Simulation summary

C2H6Zn (P2_1/c) by mBJ (remark: doubtful) -> reciprocal of the direction-averaged inverse hole effective mass 3.123 m_0
HfSn4S8Se2 (C2/m) by rev-vdW-DF2 -> reciprocal of the direction-averaged inverse hole effective mass 0.457 m_0